Simulation summary

formula & symmetry & system & method & remark & result \\
\hline
Al₈Mo₃ & C2/m & Al_Mo-V_Mo pair, angle between the a and c axes of 101° & RPBE + transition-state theory with r²SCAN vibrations & the same calculation in r2SCAN missed its lab check on diffusion in compounds; a lower path may exist; uses lower magnetic states in which it wasn't relaxed; an unusually large prefactor, for which the harmonic approximation is untested & log10 of the defect diffusion coefficient along the a axis in cm²/s at 300 °C -43.7 \\
otherwise clean Si(001)-2×1, with one Ga atom in the nearest like top site that isn't bonded to the site & - & reaction Cl* + H* → HCl(g) (recombinative desorption) at neighbouring atoms of two dimers in one row (Si-Cl and Si-H), 2.36 nm² cell & rev-vdW-DF2//r²SCAN+rVV10 & not checked against measurements & energy change of reaction, final state = separated products 2.36 eV; ΔE_rxn (adsorbed products, before desorption) 1.99 eV; E_des of the gaseous product 0.38 eV \\
a-SiO₂ surface at a coverage of 4.1 OH/nm² & - & band of the wag of CH2 bonded to two C (one mode per cell) at the reacting site after the step O-H* + Si(nPr)Cl3 → O-Si(nPr)Cl2* + HCl, supercell cross-section 1.5 nm² & PBEsol & not checked against measurements; one small patch, and a learned potential made the glass; the product may have lower forms & surface-normal component of the infrared intensity per cell 1.2 km/mol \\
interstitial hydrogen near the interface of a HfO₂/SiO₂ stack on Si₀.₇₅Ge₀.₂₅(001) strained to the Si lattice & - & within Si₀.₇₅Ge₀.₂₅ at 0.4 Å from interface 4, formed by its lower (001) surface and SiO₂, with bonds to 2 Si and 1 Si in charge states +1 and -1, respectively & HSE06 & one site in one model & total spin moment in charge state 0 1 μB; d(H–Si), shortest bond of the H atom, q = 0 1.488 angstrom; IAO charge of the H atom, charge state 0 -0.15 e; maximum Hirshfeld spin moment on a single atom (Si), charge state 0 0.45 μB \\
the gas-phase reaction WCl5 + HOSiH2OSiH2OH → W(OSiH2OSiH2OH)Cl4 + HCl & - & second reactant: a molecular model of a pair of neighbouring silanols; surface modeled: silica & ωB97X-D3(BJ) & - & H-O Mayer bond order (longer reacting bond in the second reactant) 0.93 \\
bare Cu(111) & - & I atom (bonded to C, and to 2 Cu of the surface) of intact adsorbed CH3I, coverage 1.14 per nm² & r²SCAN ΔSCF on r²SCAN+rVV10 geometries & its lab check passed, but had no case like this & iodine 3d5/2 electron binding energy below the Fermi level after calibration against a single experimental peak 620.57 eV \\
a-InGaZnO₄ at a low density of 5.24 g/cm³ & - & interstitial H (charge -1; with two electrons trapped on metals) & r2SCAN & not checked against measurements; a learned potential made the glass; without the cell's charged background, about 0.2 eV higher per unit of positive charge; with the core hole its sign may differ; some sites may ionize in a larger cell; some sites aren't minima in HSE06; most sites include a lasting rearrangement of the glass; most sites are probably less stable than at charge +1 & initial-state O 1s core-electron binding energy shift (ΔCEBE) from the same atoms in the defect-free host, averaged over non-hydroxyl O within 4 Å of the defect, mean of 32 sites sampled -0.10 eV; initial-state O 1s core-level shift (CLS) in binding energy, averaged over non-OH O within a 4 Å radius of the defect versus the same atoms in the pristine host, lowest among 32 defect sites -0.30 eV; ΔBE(O 1s) (initial state, with defect minus without for the same atoms, mean over non-OH O at r ≤ 4 Å from the defect, max over 32 sites) 0.07 eV \\
CH₂N/RhAl(110) with mixed Al/Rh termination & - & - & rev-vdW-DF2 & - & adsorbate net charge from Bader charge analysis -0.88 e; work-function difference between the surface with and without the adsorbate, one adsorbate per 1.01 nm² -0.33 eV; harmonic ν_max of the adsorbate 3052 cm^-1 \\